Computed values

1. In2GaTe2Se [Immm], at 3 GPa: r2SCAN longest Se bond length in the first coordination shell 2.992 Å, ΔV/V0 -5.138 %
2. Sc6InSnC2 [Fm-3m, #225], +2% uniaxial strain along [110]: PBE density ρ 4.631 g/cm3, mean distance to the closest neighbouring atom 2.458 Å, d_min(Sc–first shell) 2.261 Å, longest Sc bond length in the first coordination shell 2.286 Å, mean transverse normal strain -0.351 %